HSE06+D3(BJ) gives a neutral N vacancy (next to 1 Al and 3 Ga) in AlGaN2 (P3m1) (32-atom cell) a calculated largest gap near EF of 2.159 eV and a calculated energy separation between the highest filled and lowest empty states of 0.000 eV. GGA-PBEsol predicts that Ti6Ga2Se (Fm-3m) has a calculated band gap Eg of 0.19 eV. GGA-PBEsol predicts that a neutral Ba vacancy (18-fold site) in Ba3Cu3Si2 (R-3m) (32-atom cell) has a near-Fermi-level density of states (DOS, window half-width ≈ 0.4 eV) of 0.372 states/eV per atom. r²SCAN predicts that a (0 1 0)-oriented zirconia surface (No. 12) (10.4 Å film) has a conduction band minimum below the vacuum level of 2.09 eV. As measured, ZrO2 (phase not stated) has an electron affinity of 2.07 eV. SevenNet-l3i5 (machine-learned potential) predicts that InAl2BP4 (Amm2) has an incompressibility of 67 GPa. r2SCAN+D3(BJ) gives Au_{Ge} in germanium disulfide (No. 137) (1 in 8) an a of 3.453 Å, a unit-cell edge length c of 11.27 Å, an avg. dopant–NN distance (4 neighbors) of 2.375 Å and a relative variation of the volume per atom of 0.393 %. HSE gives CdSnGeO5 (No. 15) a calculated largest gap near EF of 3.480 eV and a calculated energy separation between the highest filled and lowest empty states of 3.480 eV. r²SCAN gives the (11-20) surface of Be2Hf intermetallic (No. 191) (7.5 Å film) a work function of 4.38 eV. PET-OMat-S (machine-learned potential) predicts that Ga_{B} in Al6BAs7 (No. 160) (1 in 4) has an energy of substitution of -2.31 eV. TASK gives ordered In0.25Al0.75P0.5Sb0.25As0.25 (No. 8) a me* of 0.34 m0. SevenNet-0 (machine-learned potential) gives As_{Ge} (next to 5 Ge, 2 Mo and 3 Ti) in TiMo2Ge6 (titanium molybdenum germanide) (No. 21) (1 in 24) an energy of substitution of 0.18 eV. HISS gives Ta10Nb2Ru3 intermetallic (No. 8) (remark: doubtful: it includes the strain energy of another functional's geometry) a ΔE_mix vs. R-3m Nb4Ru and R-3m Ta4Ru of -26.68 meV/atom. PBEsol+SOC gives delta-Al3Ni2 a near-Fermi-level density of states (DOS, window half-width ≈ 0.4 eV) of 0.298 states/eV per atom. r²SCAN gives Hf_{Y} in Y2PdGa intermetallic (No. 225) (1 in 16) a near-Fermi-level density of states (DOS, window half-width ≈ 0.4 eV) of 0.553 states/eV per atom. PET-OMat-S (machine-learned potential) gives neutral V_{Y} (11-fold site) in Y6Ga2Al intermetallic (No. 189) (27-atom cell, from the pure elements) a ΔEf of 1.94 eV. HLE17 gives MnPd4 intermetallic (No. 87) (remark: not the ground state) a magnetic moment per atom of 1.02 μB per atom.